PBEsol on HSE06 geometries predicts that the Li_i–N_O pair in monoclinic HfO2 (charge -1, spin 1/2, on the O site with 4 Hf at a mean 2.20 Å, about C1 symmetry, nucleus: Hf with 7 O at 2.05 to 2.24 Å, 3.41 Å from the atom with the most spin) (remark: this charge is never the stable one) has a net spin within the atom's Voronoi cell of 0.030 electrons.
TASK on r²SCAN geometries predicts that S-substituted GaAlAs2 (P-4m2, 6.25% of the As sublattice, dopant concentration 1.4×10²¹ cm⁻³) (ordered alloy, periodic array of neutral dopants, at the undoped r2SCAN lattice, no spin-orbit coupling) (remark: not checked against measurements; the sampled k-points may miss some valleys) has an EF − E_CBM of 0.548 eV.
RPBE//rev-vdW-DF2 gives Rh(hfac)(CO)2* → Rh(CF3C(O)CC(CF3)O)(CO)2* + H* on Rh(211) with 5.6 NH nm⁻² preadsorbed (1.78 nm² cell, hfac: hexafluoroacetylacetonate) (remark: it binds differently on the clean surface) a coverage-induced shift of the transition-state energy from its clean-surface value, both relative to the gas phase of 1.56 eV.
r²SCAN ΔSCF on r²SCAN+rVV10 geometries gives a C atom (in C2H6In; bonded to 3 H and In; one of 2 alike) of the adsorbed product of the step O-H* + InMe3 → O-InMe2* + CH4 on α-quartz SiO2(10-10) carrying 7.6 nm⁻² of vicinal silanols (coverage 0.76 per nm²) (remark: not checked against measurements; the product may have lower forms) a C 1s core-level shift relative to C bonded to 3 H and In in gas-phase InMe3 of 0.02 eV, an initial-state contribution to the C 1s core-level binding-energy shift relative to C bonded to 3 H and In in gaseous InMe3 of 0.69 eV and a final-state (screening) part of the C 1s shift relative to C bonded to 3 H and In in gaseous InMe3 of -0.67 eV.
PBEsol ΔSCF on r²SCAN geometries predicts that the Y_Al–Si_Al pair in alpha-Al2O3 (charge -1, atom: O with 2 Al at 1.73 to 1.74 Å and 1 Y at 2.15 Å, 2.1 Å from the defect) (remark: such values missed their lab check) has a binding-energy shift of the O 1s photoemission peak from its position in the defect-free material of -2.10 eV.
rev-vdW-DF2 gives the reaction CoCp(CO)2* → Co(CO)2* + (Cp)* on Co(0001) (remark: this method missed its lab check; the path may rise further; only an estimate, as no saddle converged) an energy barrier for the surface reaction from the adsorbed initial state of 1.23 eV and an apparent activation energy relative to the gas-phase reactant of -1.35 eV.
r²SCAN gives Ca-doped zincblende AlN (6.25% cation substitution) with charge-compensating vacancies on 2.08% of the N sites (stress-free, one quasi-random Al45Ca3N47 cell) (remark: not checked against measurements) an a lattice parameter of 4.421 Å.
r²SCAN predicts that the Ge_Hf defect in CHf (space group Fm-3m, #225) has a QTAIM atomic charge q(Ge) of 1.39 e, a magnetic moment on the Ge atom of 0 μB, a relaxation volume of -2.7 Å³ and a minimum Ge-C distance of 2.29 Å.
ωB97M-V/SMD//B3LYP-D4 predicts that the aqueous-phase scission of the Si-C linkage by HF in the Si(OH)3-CH3 cluster representing a low-κ SiCOH dielectric (4 further explicit waters, etchant at 1 mol/L, associative path) (remark: this method missed its lab check) has an Eel(reactant complex) − Eel(separated reactants) of -43.7 kJ mol⁻¹, an electronic energy change from the isolated reactants to the first TS (silicon–fluorine bond formation and 2 hydrogen transfers) of 6.6 kJ mol⁻¹, an electronic energy of the intermediate (IM, adduct) relative to the separated-reactant asymptote of -43.2 kJ mol⁻¹, an electronic energy of TS2 (Si–C bond cleavage and 4 H transfers) relative to separated reactants of 105.6 kJ mol⁻¹ and an electronic energy ΔE of the product complex referenced to the free reactants of -144.8 kJ mol⁻¹.
HSE06 gives a Ge dangling bond (backed by three Si) with N in place of the Ge near the interface of SiO2 on relaxed Si0.75Ge0.25(001) (0.6 Å into the Si0.75Ge0.25 from interface 2) (remark: one site in one model; not checked against measurements) a passivation reaction energy (negative if exothermic) exchanging atoms with N2 molecules and Ge (Fermi level at mid-gap of Si0.75Ge0.25) of -1.09 eV.
HSE06 ΔSCF on r²SCAN+rVV10 geometries gives a C atom (in a molecule with no bond to the surface; bonded to 3 H and Ga; C-Ga 1.92 Å) of intact adsorbed GaMe3 on adsorbate-free β-Si3N4(10-10) (coverage 0.76 per nm²) (remark: not checked against measurements; partly dissociated, with a bond stretched by over 18%; at best metastable, as a reacted form is lower; less sure, as electrons probably drifted into a level that the hole pulls down; a charge-transfer final state, so the main line may lie higher) a C 1s binding energy shift with respect to C bound to 3 H and one Ga in gaseous trimethylgallium of 2.43 eV.
DD-PBE0 on HSE06 geometries gives a complex of a substitutional vanadium impurity at the Si site and a substitutional Cl impurity at the C site in 4H-CSi (4H polytype, charge +1, spin 3/2, on the quasi-cubic site of C and the quasi-cubic site of Si, about Cs symmetry, nucleus: Si with 4 C at 1.88 to 1.90 Å, 5.62 Å from the atom with the most spin) a net spin within the atom's Voronoi cell of 0.019 electrons.
ωB97M-V//ωB97X-D3(BJ) gives the gas-phase dissociation Cr(CO)5(NH3)⁻ (in loosely held pieces) → Cr(CO)4(NH3)⁻ + CO (remark: not checked against measurements) a D(0 K) of 1.40 eV.
PBEsol (partly with r²SCAN force constants) + T-matrix predicts that the Zr_Ga defect in GaInO4Zn (space group R3m, #160) (ordered model, charge +1) (remark: not checked against measurements; the defect's scattering is probably a little low; a charged defect's resonance can depend on the cell's size; the real, disordered material conducts heat much less well) has a lowest frequency of resonant phonon scattering, identified from phase shifts, sharp or broad of 2.9 THz.
PBEsol on r²SCAN geometries gives Zr on Ti's site in amorphous Ti47N33O20 (mean over sites) (remark: not checked against measurements; a learned potential made the glass; sites were chosen for an easy hop of the host's atom) an impurity–vacancy binding energy with a neighboring V_Ti (positive values mean attraction) of 0.23 eV, an energy barrier for hopping into an adjacent Ti vacancy of 0.90 eV and a difference in vacancy-mediated diffusion activation energy from Ti self-diffusion, taken as barrier difference less vacancy binding energy of -0.37 eV.
PBEsol on rescaled r²SCAN geometries (VASP) predicts that P on Se's site at the I2 stacking fault on (0001) in CdSe (space group P6_3mc, #186) (charge -1, relative to its site in the bulk on the polar fault's lower-energy side) (remark: not checked against measurements; uncertain by about 0.01 eV from the potential step across the fault) has a relative defect energy ΔE at a cubic (k) site 0.4 Å from the fault mid-plane towards the anion-polar face of 0.013 eV and a site energy at 3.1 Å from the fault center toward the cation face (cubic stacking) of -0.003 eV.